Relaxed structures from a DFT study of an O vacancy near the interface of GeO2 on Ge(001)

They can include metastable forms and reference structures, such as a clean host or a free molecule. Learned potentials proposed many of the starting structures, and made any amorphous part.

A reaction's end (Ge124H7O62, charge +1), relaxed in HSE06:
193
Lattice="11.3532 0 0 0 11.3532 0 0.4811 -0.3806 28.5721" pbc="T T T"
O 5.01 4.835 0.141
H 4.322 9.314 0.079
O 5.793 0.561 0.574
O 8.578 8.243 0.814
O 3.154 2.831 0.859
H 11.158 5.43 1.036
Ge 7.196 1.362 1.327
Ge 2.027 7.439 1.313
Ge 9.763 9.481 1.327
Ge 1.97 1.655 1.475
Ge 4.275 4.03 1.532
Ge 10.187 4.366 1.546
Ge 3.856 9.179 1.513
Ge 7.453 7.122 1.668
Ge 0.188 8.4 2.673
Ge 3.047 11.183 2.736
Ge 8.599 11.194 2.661
Ge 0.175 2.753 2.775
Ge 5.907 2.784 2.844
Ge 2.941 5.637 2.764
Ge 5.734 8.359 2.871
Ge 8.739 5.599 3.035
Ge 10.068 1.263 4.1
Ge 4.489 1.257 4.178
Ge 1.55 4.2 4.207
Ge 1.518 9.877 4.164
Ge 7.186 9.863 4.183
Ge 7.258 4.167 4.321
Ge 4.395 6.911 4.287
Ge 10.214 7.047 4.278
Ge 3.022 2.729 5.542
Ge 8.709 2.692 5.607
Ge 2.96 8.425 5.588
Ge 8.677 8.461 5.575
Ge 0.11 11.256 5.6
Ge 5.813 5.545 5.715
Ge 0.201 5.587 5.694
Ge 5.857 11.258 5.672
Ge 1.572 1.334 6.97
Ge 10.103 4.14 7.035
Ge 7.272 7.027 7.011
Ge 4.401 9.822 7.022
Ge 7.29 1.314 7.065
Ge 4.397 4.104 7.071
Ge 1.608 7.008 7.08
Ge 10.066 9.847 7.051
Ge 2.98 -0.088 8.398
Ge 0.186 2.733 8.437
Ge 8.671 5.587 8.41
Ge 5.844 8.419 8.439
Ge 8.681 -0.096 8.496
Ge 5.851 2.717 8.466
Ge 3.012 5.567 8.482
Ge 0.144 8.414 8.451
Ge 4.4 1.3 9.846
Ge 7.267 4.184 9.839
Ge 1.588 9.84 9.83
Ge 10.132 1.325 9.877
Ge 1.582 4.141 9.886
Ge 4.453 6.991 9.874
Ge 10.073 6.983 9.862
Ge 7.242 9.832 9.89
Ge 8.712 2.795 11.236
Ge 3.022 8.441 11.246
Ge 0.198 -0.12 11.271
Ge 5.787 -0.112 11.278
Ge 3.025 2.725 11.294
Ge 5.852 5.56 11.29
Ge 11.493 5.562 11.269
Ge 8.663 8.402 11.297
Ge 7.222 1.397 12.564
Ge 1.591 7.003 12.611
Ge 1.629 1.267 12.701
Ge 4.435 4.155 12.727
Ge 10.106 4.161 12.737
Ge 7.234 6.981 12.721
Ge 10.127 9.822 12.679
Ge 4.387 9.838 12.75
Ge 8.637 -0.02 13.903
Ge 5.875 2.726 14.124
Ge 11.576 2.686 14.075
Ge 2.961 5.599 14.062
Ge 8.677 5.606 14.142
Ge 5.78 8.383 14.141
Ge 11.583 8.38 14.09
Ge 3.009 -0.099 14.239
Ge 7.3 9.884 15.318
Ge 10.077 1.269 15.396
Ge 1.634 4.116 15.478
Ge 10.182 6.968 15.532
Ge 4.536 1.276 15.618
Ge 7.276 4.168 15.557
Ge 4.276 7.004 15.59
Ge 1.568 9.778 15.655
Ge 9.158 8.941 16.542
Ge 10.907 10.729 16.679
Ge 8.98 2.921 16.799
Ge 6.033 -0.179 16.917
Ge 3.353 3.029 16.879
Ge 11.371 5.289 16.859
Ge 5.642 5.449 16.859
Ge 2.984 8.45 17.209
O 10.13 4.13 17.345
O 4.486 4.258 17.497
H 6.928 0.681 17.808
O 6.394 6.42 18.149
H 0.64 5.725 18.173
O 8.422 8.877 18.173
O 8.532 2.167 18.347
O 11.021 -0.016 18.389
O 2.618 2.376 18.35
Ge 4.703 9.743 18.378
O 2.095 7.653 18.645
O 10.669 7.563 19.336
O 3.791 10.941 19.312
O 6.711 3.874 19.531
O 5.505 8.721 19.593
Ge 6.319 7.188 19.712
Ge 9.136 8.383 19.663
Ge 8.227 3.029 19.824
Ge 0.923 7.988 19.861
H 0.924 9.657 19.904
Ge 2.613 2.918 20.002
Ge 10.975 10.778 19.996
O 9.571 4.048 20.234
O 1.052 3.626 20.276
O 3.801 4.162 20.262
O 7.926 7.429 20.421
O 9.655 9.817 20.562
Ge 5.467 4.38 20.675
Ge 3.956 0.199 20.929
O 5.599 6.105 20.883
O 11.649 0.555 21.06
O 2.897 1.569 21.064
O 8.02 1.89 21.125
Ge 10.984 3.884 21.237
O 5.599 0.671 21.263
O 1.203 7.716 21.538
O 3.482 10.231 21.95
O 11.064 5.439 21.958
Ge 6.552 1.885 22.076
O 5.849 3.486 22.122
O 10.751 2.717 22.499
O 5.656 8.384 22.592
Ge 11.323 1.095 22.715
Ge 0.435 6.734 22.818
Ge 4.42 9.483 23.214
O 10.127 0.013 23.295
O 10.414 7.512 23.589
O 1.376 1.027 23.719
O 6.949 1.526 23.712
O 3.429 2.923 23.675
O 7.696 6.409 23.703
Ge 6.112 7.163 23.788
O 1.732 6.269 23.871
O 4.676 6.132 23.989
H 3.982 3.594 24.085
O 5.053 10.82 24.131
O 3.243 8.613 24.157
Ge 6.572 0.11 24.647
Ge 9.216 6.701 24.616
Ge 3.201 6.925 24.588
O 7.945 10.389 24.591
Ge 2.146 2.29 24.657
Ge 9.538 -0.279 24.927
O 0.965 3.539 24.912
O 10.059 5.24 25.073
O 6.047 8.228 25.178
O 10.452 9.767 25.6
H 9.515 0.977 25.773
Ge 11.221 4.313 26.006
O 8.72 7.604 26.031
O 2.829 1.578 26.086
O 6.428 0.668 26.29
O 3.083 6.652 26.302
O 1.66 10.293 26.44
Ge 7.088 8.006 26.547
O 10.357 3.021 26.808
O 0.528 7.773 26.901
Ge 11.546 9.474 26.903
Ge 2.666 0.182 27.104
O 0.817 5.137 27.223
O 6.391 6.607 27.299
O 4.2 10.768 27.435
Ge 1.74 6.627 27.456
O 6.903 9.459 27.488
Ge 5.935 10.937 27.556
O 8.116 4.359 27.686
Ge 9.347 3.23 28.237
O 10.844 9.912 28.442
O 1.802 0.637 28.544
Ge 6.943 5.416 28.459
O 8.602 1.664 28.553

A reaction's end (Ge124H7O62, charge +1), relaxed in HSE06:
193
Lattice="11.3532 0 0 0 11.3532 0 0.4811 -0.3806 28.5721" pbc="T T T"
O 5.021 4.821 0.128
H 4.335 9.312 0.082
O 5.801 0.538 0.572
O 3.153 2.828 0.847
O 8.574 8.244 0.803
H 11.157 5.428 1.019
Ge 7.193 1.362 1.324
Ge 2.03 7.45 1.32
Ge 9.755 9.489 1.305
Ge 1.974 1.653 1.479
Ge 4.275 4.027 1.522
Ge 10.191 4.367 1.548
Ge 3.865 9.187 1.515
Ge 7.453 7.126 1.668
Ge 0.185 8.417 2.663
Ge 3.056 11.189 2.742
Ge 8.605 11.201 2.656
Ge 0.183 2.757 2.777
Ge 5.907 2.787 2.84
Ge 2.948 5.639 2.759
Ge 5.74 8.365 2.876
Ge 8.744 5.606 3.033
Ge 10.074 1.268 4.1
Ge 4.498 1.262 4.183
Ge 1.559 4.206 4.208
Ge 1.522 9.884 4.163
Ge 7.196 9.87 4.183
Ge 7.263 4.171 4.317
Ge 4.4 6.914 4.287
Ge 10.221 7.058 4.272
Ge 3.032 2.736 5.544
Ge 8.716 2.7 5.606
Ge 2.966 8.431 5.587
Ge 8.688 8.469 5.576
Ge 0.119 11.264 5.602
Ge 0.21 5.599 5.691
Ge 5.823 5.551 5.715
Ge 5.868 11.266 5.674
Ge 1.584 1.341 6.971
Ge 10.113 4.151 7.033
Ge 7.284 7.034 7.01
Ge 4.411 9.829 7.021
Ge 7.3 1.323 7.068
Ge 4.408 4.111 7.073
Ge 1.616 7.017 7.082
Ge 10.078 9.854 7.053
Ge 2.994 -0.08 8.401
Ge 0.201 2.746 8.433
Ge 8.684 5.596 8.414
Ge 5.858 8.429 8.437
Ge 8.695 -0.086 8.498
Ge 5.864 2.727 8.471
Ge 3.025 5.577 8.481
Ge 0.157 8.423 8.457
Ge 7.282 4.193 9.845
Ge 1.604 9.849 9.836
Ge 4.413 1.31 9.852
Ge 10.15 1.337 9.873
Ge 1.595 4.153 9.886
Ge 4.47 6.999 9.871
Ge 10.084 6.994 9.87
Ge 7.255 9.843 9.89
Ge 8.735 2.804 11.236
Ge 3.045 8.448 11.246
Ge 0.212 -0.105 11.272
Ge 5.805 -0.1 11.284
Ge 3.039 2.74 11.296
Ge 5.868 5.574 11.293
Ge 11.509 5.573 11.274
Ge 8.675 8.419 11.303
Ge 7.255 1.401 12.566
Ge 1.614 7.012 12.611
Ge 1.641 1.285 12.703
Ge 4.453 4.166 12.73
Ge 10.123 4.17 12.743
Ge 7.245 6.998 12.729
Ge 10.143 9.84 12.683
Ge 4.408 9.844 12.753
Ge 8.659 -0.009 13.928
Ge 5.916 2.743 14.113
Ge 11.586 2.693 14.092
Ge 2.975 5.604 14.069
Ge 8.699 5.626 14.141
Ge 0.259 8.403 14.078
Ge 3.024 -0.087 14.226
Ge 5.796 8.398 14.163
Ge 7.332 9.887 15.348
Ge 10.089 1.285 15.431
Ge 1.643 4.127 15.493
Ge 10.215 6.992 15.514
Ge 4.575 1.28 15.581
Ge 7.296 4.195 15.561
Ge 4.27 7.02 15.603
Ge 1.567 9.818 15.646
Ge 9.195 8.94 16.576
Ge 10.932 10.766 16.744
Ge 3.395 3.019 16.837
Ge 9.002 2.965 16.822
Ge 6.048 -0.165 16.926
Ge 11.394 5.328 16.871
Ge 5.647 5.465 16.858
Ge 2.96 8.485 17.204
O 10.145 4.18 17.374
O 4.502 4.257 17.483
H 6.935 0.699 17.822
H 0.658 5.814 18.167
O 6.386 6.403 18.173
O 8.431 8.686 18.164
O 2.756 2.268 18.304
O 11.128 0.017 18.427
O 8.543 2.222 18.37
Ge 4.699 9.743 18.363
O 2.006 7.781 18.642
O 3.759 10.91 19.315
O 6.671 3.881 19.537
O 10.661 7.473 19.579
O 5.473 8.714 19.59
Ge 6.301 7.188 19.726
Ge 9.126 8.359 19.716
Ge 8.2 3.065 19.846
Ge 0.816 8.379 19.76
Ge 2.607 2.863 19.924
O 0.965 3.429 20.025
Ge 11.138 10.576 19.968
O 3.724 4.165 20.24
O 9.514 4.115 20.316
O 9.578 9.895 20.449
O 7.875 7.447 20.483
Ge 5.398 4.378 20.653
Ge 3.931 0.178 20.92
O 5.541 6.101 20.881
O 0.429 0.327 21.113
O 2.911 1.574 21.06
O 7.973 1.918 21.137
Ge 11.034 3.841 21.115
O 5.573 0.608 21.311
O 1.2 7.88 21.622
O 11.469 5.398 21.739
O 3.464 10.186 21.943
H 1.844 8.478 22.046
Ge 6.499 1.883 22.068
O 5.754 3.464 22.098
O 10.851 2.682 22.39
O 5.664 8.355 22.579
Ge 11.348 1.033 22.652
Ge 0.422 6.651 22.837
Ge 4.449 9.471 23.201
O 10.071 0.066 23.276
O 10.329 7.386 23.466
O 1.342 0.972 23.748
O 6.893 1.542 23.713
O 3.414 2.858 23.677
O 7.652 6.322 23.704
Ge 6.089 7.117 23.768
O 1.696 6.278 23.933
O 4.644 6.103 23.983
O 3.189 8.564 24.017
H 3.976 3.521 24.088
O 5.045 10.783 24.161
Ge 6.562 0.12 24.648
Ge 9.171 6.636 24.599
Ge 3.199 6.917 24.608
O 7.933 10.398 24.593
Ge 2.122 2.244 24.655
Ge 9.539 -0.278 24.908
O 0.962 3.52 24.897
O 10.088 5.218 25.037
O 6.014 8.187 25.156
O 10.485 9.75 25.521
H 9.527 0.938 25.81
Ge 11.234 4.291 26.006
O 8.702 7.597 25.979
O 2.794 1.559 26.104
O 6.411 0.676 26.291
O 3.091 6.71 26.323
Ge 7.069 7.995 26.522
O 1.669 10.249 26.453
O 10.36 3.015 26.815
O 0.498 7.752 26.889
Ge 11.526 9.457 26.873
Ge 2.654 0.158 27.115
O 0.844 5.128 27.201
O 6.394 6.595 27.285
O 6.897 9.454 27.449
O 4.198 10.755 27.43
Ge 1.73 6.637 27.467
Ge 5.93 10.933 27.551
O 8.136 4.377 27.68
Ge 9.347 3.231 28.244
O 10.793 9.909 28.392
O 8.585 1.672 28.543
Ge 6.947 5.414 28.459
O 1.799 0.605 28.562
